Calculated properties

| formula | symmetry | case | theory | remark | result | observed |
|---|---|---|---|---|---|---|
| Ag1 Cl6 Li2 Tl1 | R3, No. 146 | substitutional germanium impurity at the thallium site, 1 out of 4 | DFT-PBEsol | - | net μ_spin per cell 0.927 μ_B; largest on-site spin moment 0.209 μ_B | - |
| TiTaNbRh | F-43m | (110) surface, 8.9 Å film | GAM | doubtful: it includes the strain energy of another functional's geometry | γ_surf 2.59 J/m² | - |
| La2 Y3 (11-20) surface | R-3m, No. 166 | film thickness 5.4 Å | DFT-HSE06 | doubtful: it includes the strain energy of another functional's geometry | γ_surf 0.98 J/m² | - |
| Au1 Bi2 Cs3 Rb2 (10-10) surface | R-3m, No. 166 | film thickness 5.5 Å | DFT-r2SCAN | - | ionisation energy 1.72 eV | - |
| O4 Ta1 V1 | I-4m2, No. 119 | neutral vanadium-site vacancy, 30-atom simulation cell, with respect to the elemental phases | SOGGA | doubtful: it includes the strain energy of another functional's geometry | formation enthalpy 1.80 eV | - |
| As2 Cr1 (100) surface | C2/m, No. 12 | film thickness 15.3 Å | vdW-DF2 | doubtful: it includes the strain energy of another functional's geometry | γ_surf 0.27 J/m² | - |
| Ca1 Cu1 Ga1 La1 | F-43m, No. 216 | - | PET-MAD-S 1.6 (machine-learned potential) | - | bulk modulus B0 47 GPa | - |
| Ga2 O4 V1 | Imma, No. 74 | substitutional molybdenum impurity at the vanadium site, 1 out of 4 | HISS | - | net μ_spin per cell 0.204 μ_B; largest on-site spin moment 2.384 μ_B | - |
| Ge1 Pt2 Si2 (010) surface | P2_1/m, No. 11 | film thickness 5.4 Å | HSEsol+SOC | - | computed bandgap energy 0.00 eV | - |
| zinc-blende AlAs | F-43m | (110) surface, 10.0 Å film | PBE0@PBE | - | ionisation energy 6.10 eV | AlAs (F-43m): ionisation energy 6 eV |
| Y4Zn2SnSiN8 | Cm | - | DFT-PBEsol | - | electron effective mass 0.25 m₀ | - |
| Mg3 Pt1 Si2 Y3 | P31m, No. 157 | substitutional arsenic impurity at the silicon site, 1 out of 12 | PET-OMAD-S (machine-learned potential) | - | substitution energy -1.15 eV | - |